First-principles data

compound  space group  system  method  remark  result
Pt4S3Se3Te2  Pm  uniaxial strain ε = +4.5% along [100]  rSCAN  doubtful: it includes the strain energy of another functional's geometry  strain energy per atom -13.42 meV per atom
ordered Sc0.75Al0.25N  P4/mmm  uniaxial strain ε = +2.4% along [110]  DFT-PBE  -  strain energy per atom 5.765 meV per atom; applied uniaxial stress (σ > 0 for tension) 6.813 GPa
Ti3MoSi3Ge  Pmm2  biaxially strained by +2.4% in the (100) plane  DFT (r2SCAN)  doubtful  strain energy per atom 10.63 meV per atom
CdZn3S2Te2  Cmm2  biaxially strained by -2% in the (010) plane  DFT-PBEsol  -  strain energy per atom 6.582 meV per atom; direction-averaged in-plane stress σip (positive for tension) -2.021 GPa
ordered GeSe0.5Te0.5  Cm  biaxially strained by +2% in the (010) plane  DFT (LDA)  -  strain energy per atom 5.318 meV per atom; direction-averaged in-plane stress σip (positive for tension) 1.919 GPa
Ni2Cu3  I4/mmm  uniaxial strain ε = +1% along [110]  PET-OMAD-S (machine-learned potential)  -  strain energy per atom 0.309 meV per atom; applied uniaxial stress (σ > 0 for tension) 0.928 GPa
ordered Sn0.0625Ge0.5625Si0.375  P3m1  biaxially strained by +1.2% in the (0001) plane  DFT-PBE  -  strain energy per atom 3.334 meV per atom; direction-averaged in-plane stress σip (positive for tension) 1.922 GPa
wurtzite CdS  -  biaxially strained by +0.75% in the (0001) plane  PET-OMat-S (machine-learned potential)  -  strain energy per atom 0.801 meV per atom; direction-averaged in-plane stress σip (positive for tension) 0.647 GPa
ordered Sc0.5In0.5N  P4/mmm  uniaxially strained by +1% along [110], zero transverse strain  DFT (r2SCAN)  -  strain energy per atom 1.044 meV per atom; applied uniaxial stress (σ > 0 for tension) 3.196 GPa
Al4TeSe2S  P3m1  biaxially strained by +1.5% in the (0001) plane  PBE+D3(BJ)  -  strain energy per atom 3.603 meV per atom; direction-averaged in-plane stress σip (positive for tension) 1.536 GPa
HfTi3AlN3  P-3m1  uniaxial strain ε = +1% along [0001]  DFT-PBE  -  strain energy per atom 1.101 meV per atom; applied uniaxial stress (σ > 0 for tension) 2.899 GPa
In3GaSe3S  P3m1  biaxially strained by +1.2% in the (0001) plane  PBE+D3(BJ)  -  strain energy per atom 1.795 meV per atom; direction-averaged in-plane stress σip (positive for tension) 0.981 GPa